r2SCAN gives BaLaO (P4/nmm, no. 129) a theoretical band gap of 0.00 eV.

HSE06 predicts that Ag₂InAlTe₂Se₂ (C2, no. 5) has a theoretical band gap of 1.50 eV.

HSE06 gives α-Zn3(PO4)2 (C2/c) a theoretical band gap of 5.58 eV.

HSE06 gives Ca₃HfSi₂O₉ (P2₁/c, no. 14) a theoretical band gap of 6.44 eV.